DFT results

InYTe2 (#156) | r2SCAN+rVV10 | principal EFG component V_zz at the Y site 0.189 ×10²¹ V/m² | Y quadrupolar asymmetry parameter η_Q 0.00 | principal EFG component V_zz at the In site -5.23 ×10²¹ V/m² | In quadrupolar asymmetry parameter η_Q 0.00 | magnitude of the In quadrupole coupling constant 97.7 MHz | maximum indium nuclear quadrupole resonance (NQR) frequency 16.3 MHz
ordered Cd0.75Zn0.25Br2 (#166) | r2SCAN+rVV10 | principal EFG component V_zz at the Cd site 1.60 ×10²¹ V/m² | Cd quadrupolar asymmetry parameter η_Q 0.16 | principal EFG component V_zz at the Zn site 0.123 ×10²¹ V/m² | Zn quadrupolar asymmetry parameter η_Q 0.00 | magnitude of the Zn quadrupole coupling constant 0.362 MHz | maximum zinc nuclear quadrupole resonance (NQR) frequency 0.109 MHz